formula & symmetry & system & theory & result \\
\hline
Ga3PtZr4 & Amm2 & (104) facet & r²SCAN & surface energy per unit area 1.8 J/m2 \\
PaBiCl8 & Pnma & (100) facet & r2SCAN+rVV10 & surface energy per unit area 0.1 J/m2 \\
GeSi2O2 & P222_1 & - & r²SCAN & calculated Eg (direct) 0.73 eV \\
IrCo19Y4 & Immm & - & r²SCAN & formation energy per atom -0.1 eV/atom \\